Computed values

r2SCAN meta-GGA run on SiC: 4H-SiC with 3 C, 1 P and 1 H added, and 1 Si removed, in charge state +1, structure 65bd09 finished: ΔE vs. initial structure = 0.06 eV
DFT (PBEsol) run on Ge(111) surface with 2/3 ML CF3 and 1/3 ML As finished: surface grafting energy = 0.471 eV per site